Simulation summary

At the r2SCAN level, the 197Au Mössbauer spectrum of SrAu4Zn2 in I4/mmm shows a ΔEQ(Au) of 1.58 mm/s, a main component Vzz of the EFG tensor at Au of 14.9 ×10²¹ V/m² and a ηQ(Au) of 0.14. According to r2SCAN, the 193Ir Mössbauer spectrum of orthorhombic VWIrPt in Pmmm has a ΔEQ(Ir) of -1.22 mm/s, a main component Vzz of the EFG tensor at Ir of -7.84 ×10²¹ V/m² and a ηQ(Ir) of 0.20. According to r2SCAN, the 197Au Mössbauer spectrum of monoclinic Mg2AuZn in P21/m has a ΔEQ(Au) of 2.27 mm/s, a main component Vzz of the EFG tensor at Au of 20.8 ×10²¹ V/m² and a ηQ(Au) of 0.42. According to r2SCAN, the 197Au Mössbauer spectrum of orthorhombic Sr2AuSn3 in Fmmm has a ΔEQ(Au) of 2.28 mm/s, a main component Vzz of the EFG tensor at Au of 21.5 ×10²¹ V/m² and a ηQ(Au) of 0.03. At the r2SCAN+rVV10 level, the 197Au Mössbauer spectrum of hexagonal K5AuAs2 in P63/mmc shows a ΔEQ(Au) of -5.97 mm/s, a main component Vzz of the EFG tensor at Au of -56.3 ×10²¹ V/m² and a ηQ(Au) of 0.00. According to r2SCAN, the 197Au Mössbauer spectrum of tetragonal Y5Ir4Au in P4/mmm has a ΔEQ(Au) of 0.57 mm/s, a main component Vzz of the EFG tensor at Au of 5.40 ×10²¹ V/m² and a ηQ(Au) of 0.00. According to r2SCAN, the 193Ir Mössbauer spectrum of hexagonal Ir2Sn3 in P63/mmc has a ΔEQ(Ir) of -3.36 mm/s, a main component Vzz of the EFG tensor at Ir of -21.8 ×10²¹ V/m² and a ηQ(Ir) of 0.00. According to r2SCAN, the 193Ir Mössbauer spectrum of tetragonal SrCaIr2N2 in P-4m2 has a ΔEQ(Ir) of -8.65 mm/s, a main component Vzz of the EFG tensor at Ir of -56.1 ×10²¹ V/m² and a ηQ(Ir) of 0.05. According to r2SCAN, the 197Au Mössbauer spectrum of La5Ag4Au in P4/mmm has a ΔEQ(Au) of -0.33 mm/s, a main component Vzz of the EFG tensor at Au of -3.13 ×10²¹ V/m² and a ηQ(Au) of 0.00. At the r2SCAN level, the 193Ir Mössbauer spectrum of tetragonal HfIrPd2 in P4/mmm shows a ΔEQ(Ir) of -1.58 mm/s, a main component Vzz of the EFG tensor at Ir of -10.3 ×10²¹ V/m² and a ηQ(Ir) of 0.00. According to r2SCAN+rVV10, the 197Au Mössbauer spectrum of orthorhombic AuSb2 in Pnnm has a ΔEQ(Au) of -0.63 mm/s, a main component Vzz of the EFG tensor at Au of -5.88 ×10²¹ V/m² and a ηQ(Au) of 0.18. At the r2SCAN level, the 197Au Mössbauer spectrum of tetragonal Sc2Pd2Au in P4/mbm shows a ΔEQ(Au) of 3.06 mm/s, a main component Vzz of the EFG tensor at Au of 28.9 ×10²¹ V/m² and a ηQ(Au) of 0.00. At the r2SCAN level, the 197Au Mössbauer spectrum of monoclinic Ba8IrAu2 in C2/m shows a ΔEQ(Au) of 0.32 mm/s, a main component Vzz of the EFG tensor at Au of 2.96 ×10²¹ V/m² and a ηQ(Au) of 0.27. At the r2SCAN level, the 193Ir Mössbauer spectrum of monoclinic Li4SnIrO6 in C2 shows a ΔEQ(Ir) of -4.83 mm/s, a main component Vzz of the EFG tensor at Ir of -31.3 ×10²¹ V/m² and a ηQ(Ir) of 0.07. According to r2SCAN, the 197Au Mössbauer spectrum of orthorhombic Sr6PdAu2 in Pnnm has a ΔEQ(Au) of 0.52 mm/s, a main component Vzz of the EFG tensor at Au of 4.75 ×10²¹ V/m² and a ηQ(Au) of 0.39. According to r2SCAN, the 193Ir Mössbauer spectrum of monoclinic Ti4Ir2Pt3 in C2/m has a ΔEQ(Ir) of 2.09 mm/s, a main component Vzz of the EFG tensor at Ir of 13.1 ×10²¹ V/m² and a ηQ(Ir) of 0.46. At the r2SCAN level, the 193Ir Mössbauer spectrum of Sc4IrIn3 in P4/mmm shows a ΔEQ(Ir) of 0.96 mm/s, a main component Vzz of the EFG tensor at Ir of 6.22 ×10²¹ V/m² and a ηQ(Ir) of 0.00. At the r2SCAN+rVV10 level, the 197Au Mössbauer spectrum of triclinic AuAsTe in P-1 shows a ΔEQ(Au) of 3.34 mm/s, a main component Vzz of the EFG tensor at Au of 29.2 ×10²¹ V/m² and a ηQ(Au) of 0.69. According to r2SCAN, the 197Au Mössbauer spectrum of monoclinic Pd8Au2In in C2/m has a ΔEQ(Au) of 0.09 mm/s, a main component Vzz of the EFG tensor at Au of 0.80 ×10²¹ V/m² and a ηQ(Au) of 0.33. According to r2SCAN, the 193Ir Mössbauer spectrum of hexagonal Ti2IrGa3 in P63/mmc has a ΔEQ(Ir) of 1.17 mm/s, a main component Vzz of the EFG tensor at Ir of 7.57 ×10²¹ V/m² and a ηQ(Ir) of 0.06. At the r2SCAN level, the 197Au Mössbauer spectrum of Ta5AuS in F-43m shows a ΔEQ(Au) of 2.53 mm/s, a main component Vzz of the EFG tensor at Au of 23.9 ×10²¹ V/m² and a ηQ(Au) of 0.00. At the r2SCAN level, the 193Ir Mössbauer spectrum of orthorhombic MgIrP in Pnma shows a ΔEQ(Ir) of 2.53 mm/s, a main component Vzz of the EFG tensor at Ir of 14.3 ×10²¹ V/m² and a ηQ(Ir) of 0.98. At the r2SCAN level, the 197Au Mössbauer spectrum of hexagonal ZrAu2 in P6/mmm shows a ΔEQ(Au) of 2.63 mm/s, a main component Vzz of the EFG tensor at Au of 24.8 ×10²¹ V/m² and a ηQ(Au) of 0.00. At the r2SCAN level, the 197Au Mössbauer spectrum of orthorhombic La4Cu3Au in Pmm2 shows a ΔEQ(Au) of 2.57 mm/s, a main component Vzz of the EFG tensor at Au of 24.1 ×10²¹ V/m² and a ηQ(Au) of 0.16.